{"compound": "BaSc4Os2SnGe", "space_group": "P4/nmm", "method": "r²SCAN", "magnetization M [Bohr magnetons per atom]": 0.00}
{"compound": "Zr₃WN₆(111) surface", "space_group": "Ia-3, no. 206", "method": "r²SCAN", "ionisation energy [eV]": 5.34}